First-principles data

Y5IrCu4 (No. 123) was studied in r2SCAN, where its electronic density of states N(E_F) with SO coupling equals 0.68 per eV per atom and its cohesive energy E_c including the spin-orbit interaction equals 4.59 eV/atom.

VMoRhIr (No. 47) was studied in r2SCAN, where its electronic density of states N(E_F) with SO coupling equals 0.79 per eV per atom.

Ag2Pd14Te9 (I4/m) was studied in r2SCAN, where its electronic density of states N(E_F) with SO coupling equals 0.37 per eV per atom.

Within r2SCAN, La2Rh3AuSn4 (P-4m2) is found to have an electronic density of states N(E_F) with SO coupling of 0.66 per eV per atom.

V2AuC (No. 166) was studied in r2SCAN, where its electronic density of states N(E_F) with SO coupling equals 0.54 per eV per atom.

Within r²SCAN+rVV10, Na2CeSnSe4 (No. 10) is found to have an electronic density of states N(E_F) with SO coupling of 0.92 per eV per atom.

Ba2Pt4GaGe3 (No. 115) was studied in r2SCAN, where its electronic density of states N(E_F) with SO coupling equals 0.61 per eV per atom.

LaTiSb2 (No. 129) was studied in r²SCAN+rVV10, where its electronic density of states N(E_F) with SO coupling equals 0.30 per eV per atom.

Within r2SCAN, Sc3RhIr2Sn3 (P-62m) is found to have an electronic density of states N(E_F) with SO coupling of 0.48 per eV per atom.

Within r2SCAN, Ti3V3Sb2 (No. 155) is found to have an electronic density of states N(E_F) with SO coupling of 1.08 per eV per atom.

Within r2SCAN, Zr6MnBi2 (No. 189) is found to have an electronic density of states N(E_F) with SO coupling of 0.56 per eV per atom.

Na2SrSn4 (C2/c) was studied in r2SCAN, where its electronic density of states N(E_F) with SO coupling equals 0.08 per eV per atom.

Within r2SCAN, SnTaSe2 (P63/mmc) is found to have an electronic density of states N(E_F) with SO coupling of 0.32 per eV per atom.

FePdPtCu (No. 119) was studied in r2SCAN, where its electronic density of states N(E_F) with SO coupling equals 0.40 per eV per atom.

Within r²SCAN+rVV10, Mn3Cr2Te8 (No. 164) is found to have an electronic density of states N(E_F) with SO coupling of 0.38 per eV per atom.

Within r2SCAN, Zr3TaAl2C2 (No. 156) is found to have an electronic density of states N(E_F) with SO coupling of 0.36 per eV per atom and a cohesive energy E_c including the spin-orbit interaction of 6.53 eV/atom.

V3PtN (C2/m) was studied in r2SCAN, where its electronic density of states N(E_F) with SO coupling equals 0.76 per eV per atom and its cohesive energy E_c including the spin-orbit interaction equals 5.61 eV/atom.

Within r2SCAN, Ba12IrAg6 (No. 148) is found to have an electronic density of states N(E_F) with SO coupling of 0.66 per eV per atom.

Within r2SCAN, U2Co3Ge (P63/mmc) is found to have an electronic density of states N(E_F) with SO coupling of 0.97 per eV per atom.

Within r2SCAN, UCoGe (No. 62) is found to have an electronic density of states N(E_F) with SO coupling of 0.53 per eV per atom.

Ti6IrBi (No. 200) was studied in r2SCAN, where its electronic density of states N(E_F) with SO coupling equals 1.06 per eV per atom.

Y6C4Te (No. 63) was studied in r2SCAN, where its electronic density of states N(E_F) with SO coupling equals 0.22 per eV per atom.

LiTa2Te4 (No. 12) was studied in r²SCAN+rVV10, where its electronic density of states N(E_F) with SO coupling equals 0.32 per eV per atom.

Within r2SCAN, Mg6AlBi (No. 38) is found to have an electronic density of states N(E_F) with SO coupling of 0.36 per eV per atom.

Within r²SCAN+rVV10, BiSb2 (No. 12) is found to have an electronic density of states N(E_F) with SO coupling of 0.05 per eV per atom.

Within r2SCAN, HfTa2Rh5 (Pbam) is found to have an electronic density of states N(E_F) with SO coupling of 0.73 per eV per atom and a cohesive energy E_c including the spin-orbit interaction of 6.57 eV/atom.

Within r2SCAN, Ag2GaBi (No. 166) is found to have an electronic density of states N(E_F) with SO coupling of 0.35 per eV per atom.

Within r2SCAN, AgCuIrF6 (No. 102) is found to have an electronic density of states N(E_F) with SO coupling of 0.62 per eV per atom.

Within r²SCAN+rVV10, GaMo3Te3 (No. 176) is found to have an electronic density of states N(E_F) with SO coupling of 0.07 per eV per atom.

Within r2SCAN, Ni2IrPt (No. 123) is found to have an electronic density of states N(E_F) with SO coupling of 0.85 per eV per atom and a cohesive energy E_c including the spin-orbit interaction of 5.21 eV/atom.

Ca3Ir2Ga4 (No. 12) was studied in r2SCAN, where its electronic density of states N(E_F) with SO coupling equals 0.41 per eV per atom.

Sr2PtAu3Sn4 (P-4m2) was studied in r2SCAN, where its electronic density of states N(E_F) with SO coupling equals 0.45 per eV per atom.